Calculated properties

| Formula | Case | Method | Remark | Electron affinity [eV] |
|---|---|---|---|---|
| As2Se3 | 2D form, +1.2% uniaxial strain in its plane, at right angles to a shortest lattice vector | PBE0@PBE | - | 4.07 |
| SnPbSeTe | 2D form | rev-vdW-DF2 | doubtful | 3.44 |
| MnCl2 | 2D form | r2SCAN | - | 3.93 |
| SbGaSe2Te | sheet, +0.5% biaxial strain in its plane | LDA | doubtful | 4.60 |
| PtSe2 | sheet, +3% biaxial strain in its plane | PBE+SOC | - | 4.48 |
| ZrSnS4 | 2D form | PBEsol | - | 6.36 |
| WSeTe | 2D form | HSEsol | - | 3.50 |
| GaSe | 2D form, +1.6% biaxial strain in its plane | PBEsol | - | 4.08 |
| GeTaVS6 | 2D form, on the lattice of SnTaVS6 | r2SCAN | - | 5.46 |
| HfZrS2Se2 | sheet, -1.5% biaxial strain in its plane | PBE0@PBE | - | 4.55 |
| WMoS4 | 2D form, -1% biaxial strain in its plane | r2SCAN | - | 4.05 |
| Ge2SSe | 2D form, +1% biaxial strain in its plane | PBE+SOC | - | 3.36 |
| SnPtSe4 | 2D form, +1.5% biaxial strain in its plane | PBEsol | - | 4.68 |
| WMoS2Te2 | sheet | PBE | doubtful | 3.20 |
| Al3P2N | 2D form | PBE | - | 2.81 |
| MoSSe | sheet | WC | doubtful | 4.33 |
| InSe | 2D form, +1% biaxial strain in its plane | LDA | - | 3.99 |
| Sn2ZnO3 | sheet | PBEsol | - | 2.95 |
| ZrSn3S8 | sheet, -1.5% uniaxial strain in its plane, at right angles to a shortest lattice vector | LDA | - | 6.14 |
| Ge4S3Se | sheet | rev-vdW-DF2 | - | 3.62 |
| In3GaS4 | 2D form | HSE03 | doubtful | 4.17 |
| PbO | sheet | PBEsol | - | 2.08 |
| SnMgO2 | 2D form | PBE | doubtful | 1.29 |
| Sn2BiNbO6 | sheet, +0.8% biaxial strain in its plane | HSE06 | - | 2.37 |